{"compound": "cadmium telluride", "system": "+1.5% biaxial strain in the (001) plane", "method": "DFT (PBEsol)", "lowest optical phonon at the zone centre (negative if imaginary) [cm⁻¹]": 138.4}